DFT results

We ran r2SCAN with HSE06 band edges on a hafnium vacancy defect in Hf₃N₄ (C2/m) (2a (0, 0, 0)) and found that its double donor level (+2/+1) above E_v is 0.17 eV and its double donor level (+2/+1) below E_c is 1.72 eV.
We ran DFT (r2SCAN) on the (101̄1) surface of D019 Co₃Mo (top layer MoCo, then 2 Co) and found that its surface energy γ is 3.0 J m-2.
We ran r2SCAN with HSE06 band edges on fluorine at the oxygen position in O₃PbTi (C2/c) (8f lattice site located at 0.14, 0.22, 0.85) (remark: further charges may be stable) and found that its full width at half maximum of the emission band at 300 K for hole capture at charge 0 is 0.61 eV.
We ran r2SCAN+rVV10 with HSE06 band edges on Si on Al's site in AgAlTe2 (I-42d) (remark: further charges may be stable) and found that its ZPL energy for hole capture by the -1 charge state is 1.32 eV, its reorganisation energy λ for hole capture by a centre of charge -1 is 0.71 eV, its vertical emission energy for radiative hole capture by the -1 state is 0.61 eV and its full width at half maximum of the emission band at 300 K for hole capture at charge -1 is 0.45 eV.
We ran r2SCAN with HSE06 band edges on boron at the carbon position in T2-Al₂C₂Mg (growth conditions giving the lowest defect formation energy) and found that its defect formation energy at mid-gap is 1.16 eV.
We ran DFT (r2SCAN) on the (10-12) surface of Na3La9O3(BO3)8 (P-62m) (ending in O (out of O2B) over half a plane of O, LaO, OB (out of O2B) and NaLaO4B2) and found that its O surface-atom displacement along the outward normal, referenced to the slab center is -0.50 Å.
When a calcium vacancy defect in Ca₂Ge₇O₁₆ (P4̄b2) (growth conditions giving the lowest defect formation energy) is calculated with r2SCAN with HSE06 band edges (remark: further charges may be stable), the defect formation energy at mid-gap is 3.40 eV.
When a substitutionally disordered alloy of Pb₀.₈₅₇Cd₀.₁₄₃Te (Fm3̄m) is calculated with r2SCAN+rVV10, the formation energy is -0.5 eV atom⁻¹.
We ran DFT (r2SCAN) on the (101) surface of Y2Pd5Si2 (P4/mmm) (ending in YPd over Pd) and found that its workfunction is 3.4 eV.
When the (10-14) surface of PbSnTe2 (R3m) (ending in Te over Sn, from the bulk band edges) is calculated with r2SCAN+rVV10, the ionization energy is 5.0 eV.
We ran DFT (r2SCAN) on the (110) surface of CuCrZrS4 (Imma) (ending in half a plane of Cu over S) and found that its Cu surface-atom displacement along the outward normal, referenced to the slab center is -1.67 Å.
When a substitutionally disordered alloy of (Nb₀.₂₅V₀.₇₅)₂CAs (P6₃/mmc) is calculated with DFT (r2SCAN), the average volume per atom is 12 Å³ per atom.
We ran DFT (r2SCAN) on a tungsten vacancy defect in 2H-Se₂W (remark: at or just beyond a band edge in HSE06) and found that its donor level (+1/0) above E_v is -0.21 eV.
We ran r2SCAN+rVV10 with HSE06 band edges on fluorine at the tellurium position in Ba₅SnTe₆ (C2/m) (8j site at (0.24, 0.34, 0.74)) and found that its ZPL energy for hole capture by the 0 charge state is 1.95 eV, its reorganisation energy λ for hole capture by a centre of charge 0 is 0.86 eV, its avg. phonon energy (h⁺ capture at q = 0) is 10 meV, its Huang–Rhys factor S (lower bound, hole capture, q = 0) is 86.1, its classical barrier ΔE_b for non-radiative hole capture in the 0 charge state is 0.35 eV and its vertical emission energy for radiative hole capture by the 0 state is 1.09 eV.
When zirconium at the lanthanum position in La₂O₆W (Pmn2₁) (2a (0, 0.04, 0)) is calculated with r2SCAN with HSE06 band edges (remark: further charges may be stable), the ZPL energy for hole capture by the 0 charge state is 3.43 eV, the reorganisation energy λ for hole capture by a centre of charge 0 is 0.96 eV, the avg. phonon energy (h⁺ capture at q = 0) is 72 meV, the Huang–Rhys factor S (lower bound, hole capture, q = 0) is 13.3, the classical barrier ΔE_b for non-radiative hole capture in the 0 charge state is 1.59 eV and the vertical emission energy for radiative hole capture by the 0 state is 2.47 eV.
When an electron trapped by its own lattice distortion in B₂CS (I4̄2d) is calculated with DFT (r2SCAN) (remark: no self-trapped carrier was found), the trapping energy is 0.00 eV.